DFT results

| Crystal | System | Functional | Remark | Result |
|---|---|---|---|---|
| a-InGaZnO (In:Ga:Zn = 1:3:6) | Zn atom (bonded to 4 O; 3.12 Å from the defect) at interstitial H (charge -1; as a hydroxyl; nearest metals Zn at 2.5 Å, Ga at 2.5 Å, In at 2.6 Å, Zn at 2.6 Å and Zn at 2.9 Å) | HSE06 on r²SCAN geometries | such values missed their lab check; a learned potential made the glass; metals trap two of the electrons, and in HSE06 such forms are almost never as stable as charge +1; includes a lasting rearrangement of the glass | QCC C_Q for Zn-67 -26.7 MHz |
| CH3 adsorbed on Ru/Si-terminated CsCl-type RuSi(110) | - | detailed balance with unit sticking on rev-vdW-DF2 | this method missed its lab check on binding energies | log10 k_des (s⁻¹) at 200 °C -2.7; log10 k_des (s⁻¹) at 300 °C 0.5; log10 k_des (s⁻¹) at 400 °C 2.7 |